r²SCAN+rVV10 predicts that C17H13BrO2Se (P-1) has an avg. Bader vol. (C) of 10.7 Å3, an avg. Bader vol. (H) of 6.2 Å3, an avg. Bader vol. (O) of 16.7 Å3, an avg. Bader vol. (Se) of 18.2 Å3 and an avg. Bader vol. (Br) of 33.3 Å3.